Computed values

TiAlN2 (I41/amd), He trapped at a vacancy of N | r2SCAN (remark: not checked against measurements) | log10 of the vacancy concentration per host atom required to trap 50% of the He at 100 °C: -20.3 | log10 of the vacancy concentration per host atom required to trap 50% of the He at 400 °C: -11.5 | log10 of the vacancy concentration per host atom required to trap 50% of the He at 800 °C: -7.4
WSi2 (I4/mmm), He trapped at a vacancy of W | r²SCAN+rVV10 on rescaled r²SCAN geometries (remark: not checked against measurements) | log10 of the vacancy concentration per host atom required to trap 50% of the He at 100 °C: -61.8 | log10 of the vacancy concentration per host atom required to trap 50% of the He at 400 °C: -34.4 | log10 of the vacancy concentration per host atom required to trap 50% of the He at 800 °C: -21.8